crystal & space group & case & method & E$_{surf}$ [J/m²] \\
\hline
NbNiIr & Pnma & (013) face, non-spin-polarized & r2SCAN & 2.29 \\
TaNb$_{6}$Al & I4/mmm & (213) face & r2SCAN & 2.47 \\